Simulation summary

r2SCAN run on VSnS4 in Cmmm finished: DOS near E_F (about ±0.2 eV) = 0.276 states/eV per atom, spin polarization near the Fermi level = 69.55 %, maximum site-projected spin moment = 1.328 Bohr magnetons